DFT results

With HSE06-D3(BJ)//r²SCAN+rVV10, we obtain for tricarbonyl(trimethylenemethane)ruthenium adsorbed on a full inhibitor layer of 1,3-diisopropylimidazol-2-ylidene (bound by IiPr + H* → C9H17N2*; 0.7 per nm²) on methylated amorphous SiO2 (a model of SiOCH), with 2.8 Si-CH3 and 1.4 OH per nm² (1.45 nm² cell) (remark: not checked against measurements; one patch of a glass that a learned potential made; the slab may have a lower form) a molecular E_ads, negative for exothermic adsorption of -0.63 eV.
Calculations on (cyclopentadienyl)tris(dimethylamido)hafnium adsorbed on clean NiAl(110) (supercell area of 0.92 nm²) with RPBE//r²SCAN+rVV10 (remark: not checked against measurements; crowded by its periodic images) yield a molecular E_ads, negative for exothermic adsorption of 1.38 eV.
Calculations on H2 adsorbed on amorphous InGaZnO4 with 6.9 OH per nm², carrying the product of O-H* + MoOCl4 → O-MoOCl3* + HCl (1.16 nm² cell) with ωB97M-V//r²SCAN+rVV10 (remark: not checked against measurements; one patch of a glass that a learned potential made; the precursor's own reaction is doubtful; the reference surface relaxed to a lower form; the slab has a lower form) yield a molecular E_ads, negative for exothermic adsorption of -0.13 eV.
Calculations on H2 adsorbed on β-Si3N4(0001) with 6.0 OH and 6.0 NH per nm², carrying the product of O-H* + RuCp2 → O-Ru(C5H5)* + CpH (supercell area of 1.50 nm²) with r²SCAN+rVV10 (remark: not checked against measurements; the slab has a lower form) yield a molecular E_ads, negative for exothermic adsorption of -0.58 eV.
Calculations on MoCl5 adsorbed on a full inhibitor layer of (dimethylamino)trimethylsilane (bound by SiMe3(NMe2) + H* → SiC3H9* + C2H7N; 2.7 per nm²) on a-MoO3 surface (4.1 OH nm⁻²) representing the native oxide of molybdenum (supercell area of 1.46 nm²) with rev-vdW-DF2//r²SCAN+rVV10 (remark: not checked against measurements; a surface atom is drawn up, over an unknown barrier; one patch of a glass that a learned potential made) yield a molecular E_ads, negative for exothermic adsorption of -0.60 eV.
Calculations on MoF6 adsorbed on a full inhibitor layer of ethanol (bound by EtOH → C2H5O* + ½ H2; 5.9 per nm²) on bare (110) face of molybdenum (supercell area of 1.54 nm²) with r²SCAN+rVV10 (remark: not checked against measurements; the adsorbed precursor is ionized, so this holds only at about one per cell) yield a molecular E_ads, negative for exothermic adsorption of -2.45 eV.
With optB88-vdW//r²SCAN+rVV10, we obtain for MoO2Cl2 adsorbed on a full inhibitor layer of butanethiol (bound by BuSH → C4H9S* + ½ H2; 6.1 per nm²), less one molecule per cell, on bare (110) face of tungsten (supercell area of 1.48 nm²) (remark: not checked against measurements; it binds more strongly between the inhibitors; the adsorbed precursor is ionized, so this holds only at about one per cell; the reference layer relaxed to a lower form) a molecular E_ads, negative for exothermic adsorption of -1.07 eV.
With optB88-vdW//r²SCAN+rVV10, we obtain for MoO2Br2 adsorbed on bare cubic TaN(100), distorted (1.54 nm² cell) (remark: not checked against measurements; its electronic state is in doubt; the ideal slab's distortion is peculiar to this cell) a molecular E_ads, negative for exothermic adsorption of -5.97 eV.